Calculated properties

aqueous [Bi(C6H4O2)2(H2O)]⁻, square pyramidal, singlet, ligand bound by 4 phenolic O; ligand, in any protonation state: catecholate | B3LYP-D4/C-PCM with 12 explicit outer waters | mean interatomic distance from Bi to the ligand's phenolic O 2.278 angstrom | average bismuth–water bond length 2.716 angstrom | number of solute–H···OH₂ hydrogen bonds to the outer waters 2 | number of hydrogen bonds donated to the solute by outer-shell water molecules 8